In₂PbMnCl₆ (space group R3̄) / MACE-MPA-0 (machine-learned potential) / elastic stiffness coefficient c44: 10.09 GPa / ν (Hill average): 0.349 / longitudinal sound velocity v_l (polycrystalline): 2.986 km/s / polycrystalline transverse sound velocity: 1.438 km/s / Debye characteristic temperature from elastic data: 154.2 K